First-principles data

Calculations on the (11-20) rhombohedral HfZnN2 surface (#166) (13.2 Å thin film) with EV93 yield an ionisation energy of 3.75 eV. Calculations on monoclinic Pt6Y2P (#12) with PET-MAD-S 1.6 (machine-learned potential) yield an incompressibility of 164 GPa. Calculations on the (001) surface of Ta5Ru6Pt (Immm) (12.7 Å film) with DFT-HSE06 (remark: doubtful: it includes the strain energy of another functional's geometry) yield a surface energy of 3.04 J/m^2. Calculations on Ga7N3Sb2As2 (P1) with DFT-HSE06 yield a theoretical energy gap of 0.77 eV. Calculations on La2Pt4InSi3 (P-4m2) with r2SCAN+SOC yield a DOS within ~0.4 eV of E_F of 0.493 states/eV per atom. With DFT-HSE06, we obtain for a Sb-on-Bi substitution in orthorhombic BiSc2LaO6 (#25) (1/4 substitution) a substitution energy E_sub of -0.32 eV. With DFT-HSE06, we obtain for a Cd-on-Tl substitution in tetragonal TaTl2KSe4 (#121) (25% Cd doping) (remark: doubtful: a hybrid seldom loses a moment, so this one has probably kept a false state from its start) a theoretical widest gap in the density of states around E_F of 1.160 eV, a theoretical energy gap between occupied and unoccupied states of 0.000 eV, a total spin magnetic moment of the cell of 0.000 μ_B and a maximum site-projected spin moment of 0.000 μ_B. Calculations on monoclinic BiCuBaSe3 (#11) with DFT-PBEsol (remark: doubtful) yield a harmonic average of the effective mass of holes over crystal directions of 1.216 m0.